First-principles data

| crystal | symmetry | case | theory | result |
|---|---|---|---|---|
| Pt3RhCu2Al6 intermetallic | I4mm, No. 107 | +1% biaxial strain in the (001) plane | hybrid DFT (HSE06) | calculated band gap 0.00 eV |
| scandium titanium tin nitride (ScTiSnN) | P-6m2, No. 187 | - | DFT (r2SCAN) | volume per atom 15.5 Å^3/atom |